{"formula": "H4PbNCl3", "sg": "R3", "case": "+1.12% shear strain between [1-100] and [0001]", "xc": "DD-RSH-CAM", "theoretical band gap E_g [eV]": 4.51}
{"formula": "Ir₅Pt₃", "sg": "P4/mmm", "xc": "HISS", "volume per atom [Å^3/atom]": 14.3}
{"formula": "K₂RuClBr₅", "sg": "I4mm", "xc": "HSE", "magnetization M [Bohr magnetons per atom]": 0.22}
{"formula": "WTaNbRu₃", "sg": "P4mm", "xc": "r²SCAN", "ρ_calc [g/cm3]": 13.52, "mean distance to the closest neighbouring atom [Å]": 2.673, "unit-cell parameter a [Å]": 2.990, "c [Å]": 10.45, "mean distance between the tungsten site and the 8 closest atoms [Å]": 2.690}
{"formula": "VMoGe₄", "sg": "C2/m", "xc": "HSE12", "volume per atom [Å^3/atom]": 14.4}
{"formula": "YZrIr₂Al", "sg": "I4̄m2", "case": "uniaxial strain ε = -2.4% along [001]", "xc": "vdW-DF-cx", "DOS near E_F (about ±0.2 eV) [states/eV per atom]": 0.777, "uniaxial stress σ (positive in tension) [GPa]": -3.461}
{"formula": "HfSeTe", "sg": "F4̄3m", "xc": "GGA-PBEsol", "polycrystalline shear modulus in the Voigt-Reuss-Hill approximation [GPa]": 20.10, "modulus of elasticity (Hill average) [GPa]": 50.92, "elastic stiffness coefficient c11 [GPa]": 58.51, "elastic stiffness coefficient c12 [GPa]": 25.27, "elastic stiffness coefficient c44 [GPa]": 22.83, "Poisson's ratio (Voigt–Reuss–Hill average)": 0.267}
{"formula": "CaAgTeCl", "sg": "R3̄m", "xc": "r²SCAN+D4", "electron effective mass m* [m_e]": 0.29}
{"formula": "TiSn₃C₄", "sg": "P3m1", "xc": "GGA-PBEsol", "remark": "doubtful", "electron effective mass m* [m_e]": 0.71}
{"formula": "Ca₂WSe₅", "sg": "C2", "xc": "r²SCAN", "remark": "without LO-TO splitting", "maximum zone-center phonon frequency (no LO-TO splitting) [cm⁻¹]": 310}
{"formula": "Ga2SbBi", "sg": "P-4m2", "xc": "DFT-LDA", "volume per atom [Å^3/atom]": 29.0}
{"formula": "Sc₂In₂YN₅", "sg": "C2/m", "xc": "HISS", "theoretical band gap E_g [eV]": 3.09}